DFT results

transition-state theory on r2SCAN+rVV10 predicts that the reaction C3H8(g) → CH(CH3)2* + H* (dissociative adsorption; CH(CH3)2 goes to the Ga adatom and H to the N rest atom) at an adatom and the nearest rest atom (bare Ga and bare N) on bare GaN(000-1)-2×2 surface with Ga adatoms (1.05 nm² surface cell) (remark: this method missed its lab check on barriers) has a log10 of the rate of crossing the barrier in s⁻¹ (from the gas at 1 Torr, per free site, 700 °C) of -1.3, a log10 of the rate of crossing the barrier in s⁻¹ (from the gas at 1 Torr, per free site, 900 °C) of -0.7, a log10 of the rate of crossing the barrier in s⁻¹ (from the gas at 1 Torr, per free site, 1100 °C) of -0.2, a log10 of the rate constant of crossing the barrier in s⁻¹ (from the adsorbed state, 700 °C) of 7.1, a log10 of the rate constant of crossing the barrier in s⁻¹ (from the adsorbed state, 900 °C) of 8.0 and a log10 of the rate constant of crossing the barrier in s⁻¹ (from the adsorbed state, 1100 °C) of 8.7.